Calculated properties

We ran SevenNet-0 (machine-learned potential) on GaBP2 (P-4m2) and found that its elastic constant C44 is 47.22 GPa.
When MnFeC2O6 (#148) is calculated with PBE, the largest spin moment on one atom is 4.223 μB.
We ran PET-MAD-S 1.6 (machine-learned potential) on NbGe2 (I4/mmm) and found that its energy of formation is -0.2 eV/atom. As measured, NbGe2 (P6222) has a formation enthalpy of -20.8 kcal/mol (298 K).
When GaInAsSb (R3m) is calculated with rev-vdW-DF2, the lowest optical phonon at the zone centre (negative if imaginary) is 37.99 cm⁻¹.
When ordered Mg0.5Zn0.5O (#5) (+1.5% [010] uniaxial strain) is calculated with rigid-ion Morse (force field), the volume is 12 Å³/atom.
When Ga4Al2N3P3 (#8) (-4.5% equibiaxial strain in (100)) is calculated with MACE-MPA-0 (machine-learned potential), the volume is 15 Å³/atom.
When Cs2CuAlCl6 (#225) is calculated with r2SCAN, the energy of formation is -1.7 eV/atom.
We ran PBE0 on wurtzite InN (P63mc) and found that its calculated smallest direct gap is 1.121 eV. As measured, InN (P63mc) has a band gap of 0.7 eV (approximate).
When Janus SnSSe (+2.4% (0001) biaxial strain, out-of-plane dimension fixed) is calculated with PBE+D3(BJ) (remark: without LO-TO splitting), the top optical phonon is 290 cm-1.
When Ta5V3N8 (Fmm2) (+1.12% shear strain between [001] and [100]) is calculated with PBE, the density of states within about 0.4 eV of the Fermi level is 0.126 states/eV per atom, the energy relative to the unstrained cell is 0.898 meV/atom and the shear stress is 2.510 GPa.
We ran PBEsol on Y2ScAlO6 (#123) and found that its density is 5.119 g/cm³, its mean distance to the nearest neighbour is 2.026 Å, its lattice constant a is 3.847 Å, its lattice constant c is 7.577 Å and its mean distance from the Y site to its 12 nearest neighbours is 2.707 Å.
When NaY2FeO6 (#148) (under uniaxial strain of +3% in the [0001] direction, other dimensions fixed) is calculated with PBEsol+U, the hole mass (harmonic mean over directions) is 3.140 m_e and the largest spin moment on one atom is 3.088 μB.